Calculated properties

The reaction N-H* + SiH3(NiPr2) → N-SiH3* + HNiPr2 (first ligand exchange) on Si(100)-2×1 surface with one NH2 and one H per dimer and all NH2 groups aligned on one side of the row (slab area 1.18 nm² per cell) was studied in HSE06-D3(BJ)//r2SCAN+rVV10 (remark: not checked against measurements), where its adsorption energy before reaction (negative if bound) equals -0.50 eV, its reaction energy (from the separated reactants to the separated products) equals -0.37 eV, its reaction energy (from the separated reactants to the separated products, at the best site found) equals -0.44 eV, its reaction energy (from the separated reactants to the adsorbed products, before desorption) equals -0.96 eV and its desorption energy of the gaseous product equals 0.60 eV.
The band of the O-H stretch of weakly hydrogen-bonded OH bonded to Si (the lower in wavenumber of 2 such; one mode per cell) at the reacting site before the step Hf-O-H* + TiCl4 → Hf-O-TiCl3* + HCl (earlier: HfCl4 binds at O-H and loses Cl as HCl, then H2O replaces the grafted group's Cl with OH, releasing HCl (three times)) on α-cristobalite SiO2(101) with 4.9 single silanols per nm² (1.6 nm² cell) was studied in rev-vdW-DF2 (remark: such values missed their lab check in r2SCAN+rVV10), where its harmonic wavenumber equals 3530 cm-1.
The C–C complex (C_Si–C_N) in beta-Si3N4 (P6_3/m, #176) (ground-state configuration in each charge state) was studied in r2SCAN (remark: not checked against measurements), where its lowest principal value of the elastic dipole (positive if it expands the crystal) (charge -3, Fermi level at the valence band top) equals -1.3 eV, its middle principal value of the elastic dipole (positive if it expands the crystal) (charge -3, Fermi level at the valence band top) equals 11.8 eV and its highest principal value of the elastic dipole (positive if it expands the crystal) (charge -3, Fermi level at the valence band top) equals 14.7 eV.
layered hexagonal (held flat) ZnO with Li on 8.33% of the cation sites and compensating vacancies on 4.17% of the O sites (stress-free, one quasi-random Zn44Li4O46 cell) was studied in r2SCAN+rVV10 (remark: not checked against measurements), where its energy relative to the wurtzite phase equals 75.1 meV per formula unit.
An O atom (bonded to 2 In and 2 Zn; to 2 In and 1 Zn without the defect; 2.70 Å from the defect) at an O vacancy with one H 2.2 Å away (charge -1; as H on metal; the missing O was bonded to 2 In and 1 Zn; the metals nearest to the vacant site are Zn at 1.7 Å, In at 1.7 Å, In at 1.9 Å, Zn at 3.1 Å and Zn at 3.5 Å) in amorphous In-Zn-O with In:Zn = 1:1 was studied in HSE06 on r2SCAN geometries (remark: such values missed their lab check; a learned potential made the glass; it may ionize in a larger cell; metals trap two of the electrons, and in HSE06 such forms are almost never as stable as charge +1), where its quadrupole coupling C_Q of ¹⁷O equals -3.25 MHz.
Within harmonic transition-state theory on rev-vdW-DF2, the reaction Rh(CH3C(O)CHC(CH2)O)(cod)* → Rh(cod)* + CH3C(O)CHC(CH2)O* on Rh(100) (cod: 1,5-cyclooctadiene) (remark: this method missed its lab check on barriers; the saddle has no imaginary mode on a rigid slab; the barrier may be too low, as DFT didn't follow the whole path) is found to have a log10 of the backward rate constant in s⁻¹ (300 °C, per site at unit coverages) of 6.2.
The etch step *YCl + HCl(g) → *YCl-Cl + H (on 1 O) (HCl splitting its H-Cl bond; once the site has reacted with 1 HCl) on clean (111) face of Y2O3 in the bixbyite structure (supercell cross-section 1.94 nm²) was studied in r2SCAN+rVV10, where its zero-point correction to the adsorption energy before reaction equals 0.04 eV and its zero-point correction to the reaction energy (from the separated reactants to the product) equals 0.14 eV.
An In atom (bonded to 5 O and 1 H; to 5 O without the defect; 2.22 Å from the defect) at interstitial H (charge -1; as H on metal; nearest metals In at 1.9 Å, In at 2.0 Å, In at 2.2 Å, In at 3.0 Å and Zn at 3.3 Å) in amorphous In-Zn-O with In:Zn = 2:1 was studied in LAK on r2SCAN geometries (remark: such values missed their lab check, which had only other elements; a learned potential made the glass; usually not the lowest form at this charge; includes a lasting rearrangement of the glass), where its quadrupole coupling C_Q of ¹¹⁵In equals 159 MHz.
A Zn atom (bonded to 4 O; 3.11 Å from the defect) at an O vacancy holding one H (charge -1; as H on metal; the missing O was bonded to 3 In and 1 Zn; nearest metals In at 1.8 Å, In at 2.1 Å, Zn at 2.2 Å, In at 2.3 Å and Ga at 3.2 Å) in a-InGaZnO (In:Ga:Zn = 2:1:1) was studied in r2SCAN (remark: not checked against measurements; a learned potential made the glass; it may ionize in a larger cell; metals trap two of the electrons, and in HSE06 such forms are almost never as stable as charge +1; without the cell's charged background, about 0.2 eV higher per unit of positive charge; with the core hole its sign may differ), where its initial-state Zn 1s binding-energy shift (relative to its element's mean in the defect-free film) equals -0.29 eV and its initial-state Zn 1s binding-energy shift (relative to the same atom without the defect) equals -0.01 eV.
The La–C complex (La_Al–C_Al) in α-Al2O3 (R-3c, #167) (charge 0, spin 1/2, about C1 symmetry, nucleus: O with 1 C at 1.34 Å and 2 Al at 1.90 to 2.05 Å, 1.34 Å from the atom with the most spin) was studied in r2SCAN on HSE06 geometries, where its quadrupole coupling eQVzz/h of ¹⁷O equals -8.03 MHz and its net spin on the atom (in its Voronoi cell) equals 0.066 electrons.
Within r2SCAN+rVV10//rev-vdW-DF2, the elementary step Si3H8(ads) → SiH3SiH2SiH2(ads) + H(ads) on PF3-precovered (2.9 nm⁻²) δ-Ni2Si(100) with Ni termination, indexed in the b < a < c setting (cell cross-section 1.05 nm^2) (remark: the same calculation in rev-vdW-DF2 missed its lab check on clean surfaces' barriers; the layer rearranges into a higher form than its reference, and a lower one may exist; an adsorbate has partly split; it may split as it lands) is found to have an activation barrier from the adsorbed reactant of 0.04 eV.
The 7 In atoms in a-InGaZnO (In:Ga:Zn = 1:3:6) (non-defective cell, melt-quench realization 7) was studied in HSE06 on r2SCAN geometries (remark: such values missed their lab check, which had only other elements; a learned potential made the glass), where its mean size of the quadrupole coupling C_Q of ¹¹⁵In (over all) equals 191 MHz and its mean size of the quadrupole coupling C_Q of ¹¹⁵In (over the 4 bonded to 5 O) equals 165 MHz.
gaseous As(vinyl)3 (name: trivinylarsine) was studied in binary-encounter-Bethe (BEB) theory on G0W0 levels//ωB97X-D3(BJ) (remark: not checked against measurements), where its total electron-impact ionization cross section at 10 eV equals 0.265 Å², its total electron-impact ionization cross section at 12 eV equals 1.50 Å², its total electron-impact ionization cross section at 15 eV equals 3.97 Å², its total electron-impact ionization cross section at 20 eV equals 8.45 Å², its total electron-impact ionization cross section at 30 eV equals 14.8 Å² and its total electron-impact ionization cross section at 50 eV equals 19.5 Å².
the sublimation In2(C7H16NO2)2(Me)4(s) → In2(C7H16NO2)2(Me)4(g) (C7H16NO2 has SMILES COCCNCC(C)(C)[O-]) (hypothetical molecular crystal, P-1, primitive cell containing 2 f.u., structure prototype: the Al analog) was studied in r2SCAN-D4//rev-vdW-DF2 (remark: the same calculation in rev-vdW-DF2 missed its lab check on differences between like compounds), where its static sublimation energy (no vibrations) equals 135.7 kJ/mol, its sublimation enthalpy at 298 K (estimated as the static energy minus 2RT) equals 130.7 kJ/mol and its D4 dispersion part of the static sublimation energy equals 90.2 kJ/mol.
Within r2SCAN, Au replacing Pb in orthorhombic PbZrO3 (4h lattice site, first shell of 8 O atoms, mean neighbour separation 2.73 Å) is found to have a Bader charge of the Au atom (defect charge +3) of 1.09 e, a Bader charge of the Au atom (defect charge +1) of 1.07 e, a Bader charge of the Au atom (defect charge -1) of 0.39 e and a Bader charge of the Au atom (defect charge -3) of -0.61 e.
Within r2SCAN+rVV10, the reaction B-N + H2S → B-SH + H-N of one molecule with one B-N bond in amorphous sp²-bonded BN (at one 1.51 Å bond picked as typical, with the attacked B bonded to 3 N, and the leaving N to 3 B at angles of 102° and 125° to the bond) (remark: the glass is a bond-switching model; other bonds change too) is found to have a zero-point correction to the reaction energy (from the free gas and the empty glass) of 0.22 eV.
the aqueous oxidation of the In-As bond of In(OH)2(H2O)-AsH2 (a cluster model of InAs) by H2O2 (4 further explicit waters, etchant at 1 mol/L, multistep oxidation) was studied in PBE0-D3(BJ)/SMD//B3LYP-D4 (remark: this method missed its lab check; the change with temperature is unreliable; B3LYP-D4 and ωB97M-V disagree, so the saddle may be misplaced; the metal has fewer neighbors than in many solids, so may react far more easily than its film; the metal may hold too few waters; ωB97M-V's barriers on metals are below measured ones), where its log10 of the Eyring rate per bond in s⁻¹ (80 °C, 1 mol/L of etchant) equals -2.3.
Within r2SCAN+rVV10, the reaction AlMe2(OiPr) → AlMe(OiPr)* + Me* (dissociative adsorption) on clean (111) surface of Cu (periodic surface cell, 0.88 nm²) is found to have a Bader charge of the reacting Cu atom at the transition state of 0.00 e, a Bader charge of the reacting Al atom at the transition state of 2.19 e and a Bader charge of the reacting C atom at the transition state of -0.39 e.
Within HSE06 on r2SCAN geometries, an O atom (bonded to 3 In and 1 Zn; 3.80 Å from the defect) at interstitial H (charge +1; as a hydroxyl; nearest metals In at 2.4 Å, Zn at 2.5 Å, In at 2.6 Å, In at 2.7 Å and In at 3.0 Å) in a-InGaZnO (In:Ga:Zn = 5:1:6) (remark: such values missed their lab check; a learned potential made the glass) is found to have a quadrupole coupling C_Q of ¹⁷O of 3.43 MHz.
The N–La complex (N_O–La_Zr) in monoclinic ZrO2 (P2_1/c, #14) (charge -1, spin 1/2, on the O site with 4 Zr at a mean 2.21 Å, about C1 symmetry, nucleus: Zr with 6 O at 2.05 to 2.36 Å and 1 N at 2.19 Å, 2.19 Å from the atom with the most spin) was studied in r2SCAN on HSE06 geometries (remark: this charge is never the stable one; the isotropic part lacks core polarization; in a test radical the isotropic part was over 25% off the all-electron value), where its axial ⁹¹Zr hyperfine coupling b (A∥ = a + 2b) equals -1.09 MHz.
Within PBEsol, monolayer CuGaP2Se6 with a CuInP2S6-type structure (without the polar distortion, at its own equilibrium lattice) (remark: not checked against measurements) is found to have an energy relative to the polar form of 7.08 meV per 10-atom cell.
Sb migration by the vacancy mechanism in RuAl (Pm-3m) (on Al's site, paired with a vacancy of Al) was studied in optB86b-vdW on r2SCAN geometries (remark: not checked against measurements; a structure wasn't relaxed in its final electronic state; the vacancy wasn't relaxed in its final electronic state; in the lowest pair an atom of Ru has filled the Al vacancy and left its own site empty), where its solute-vacancy binding energy (positive if they attract) equals 0.27 eV.
Within HSE06 on r2SCAN geometries, substitutional H on the N site at a pure-edge threading dislocation (b = a) in hexagonal AlN (P6_3mc, #186) (Burgers vector 1/3⟨11-20⟩, line along [0001], glide plane (1-100), core structure: 4 ring, one defect per 10.0 Å of line) (remark: not checked against measurements) is found to have a most stable charge state (at the core, Fermi level at mid-gap) of 0.00 e, a most stable charge state (in the bulk, Fermi level at mid-gap) of 2 e, a transition level above the bulk valence band (+2/0, at the core) of 2.76 eV, a transition level above the bulk valence band (0/-1, at the core) of 3.08 eV, a transition level above the bulk valence band (-1/-2, at the core) of 3.67 eV and a transition level above the bulk valence band (+2/0, in the bulk) of 3.15 eV.
Within rev-vdW-DF2, COOH adsorbed on Si-terminated ZrSi2(021) (axes c < a < b) (remark: this method missed its lab check) is found to have a formation energy (against H2O(g), CH4(g) and H2(g)) of 0.91 eV.